IrPdIn2 in P4/mmm, 193Ir Mössbauer spectrum / r²SCAN / isomeric shift of iridium referred to Ir metal: -1.43 mm/s
Sc4PtGe3 in Pmm2 / r²SCAN / Sc 3d orbital occupancy per atom: 1.8 / Sc 3d-band center vs. E_F (occupied states): -1.98 eV / Pt 5d orbital occupancy per atom: 9.0 / Pt 5d-band center vs. E_F (occupied states): -3.76 eV / Ge 4s orbital occupancy per atom: 1.4 / Ge 4s-band center vs. E_F (occupied states): -8.89 eV
ZrNbSi2 in Pmc21 / r²SCAN / NN Si–Si separation: 2.42 Å / NN Nb–Si separation: 2.67 Å / NN Zr–Si separation: 2.68 Å
CaSiP2 in C2/c, No. 15 / r²SCAN / average Bader volume per Ca atom: 14.3 Å³ / average Bader volume per Si atom: 8.5 Å³ / average Bader volume per P atom: 31.4 Å³
Tl2TiBr2Cl4 in C2/m / r²SCAN+rVV10 / b-axis hole mass m_h,b: 0.98 m₀ / hole effective mass along the c axis: 1.1 m₀ / hole effective mass along a*: 1.7 m₀
Sr3Ag2Sn4 in C2/m / r²SCAN / ħω_p: 2.80 eV / rms Fermi velocity ⟨v_F²⟩^(1/2): 4.09 ×10⁵ m/s / ρ_0 × λ: 28.1 ×10⁻¹⁶ Ω m² / minimum plasma energy ħω_p: 2.02 eV / ω_p,max: 3.44 eV / ρ × λ (best axis): 19.8 ×10⁻¹⁶ Ω m²
Na2PaS3 in C2/m, No. 12 / r²SCAN shifted to the HSE06 gap / long-wavelength refractive index: 2.13 / optical dielectric constant: 4.56 / n at 589 nm: 2.26 / long-wavelength birefringence: 0.105 / 589 nm birefringence: 0.130 / energy at which direct absorption first reaches 1 per micrometre: 2.23 eV
CaCoPN in P4/nmm, No. 129 / r²SCAN / real part of the dielectric function at 633 nm: 7.7 / Im(ε) at 633 nm: 3.8
KTlGeS3 in C2/m / r²SCAN+SOC / E_g (r2SCAN+SOC): 1.93 eV
Cu2MnSiS4 in I-42m, No. 121 / r²SCAN / shear modulus: 31.0 GPa / Young's modulus of elasticity: 82.6 GPa / Poisson ratio (ν): 0.33 / density: 3.83 g/cc / K: 82.6 GPa / universal anisotropy index A^U: 0.78; vs observed: Cu2MnSiS4 (orthorhombic, Pmn21): density 3.7431 g/cm³ (calculated from X-ray cell)
Fe5Rh2Pt in I4/mmm / r²SCAN / cell volume per atom: 13.2 A^3/atom
Tl3PbBr5 in P41, No. 76 / r²SCAN+SOC / valence-band spin splitting: 13 meV / conduction-band spin splitting: 76 meV / conduction-band spin-splitting coefficient α: 0.30 eV Å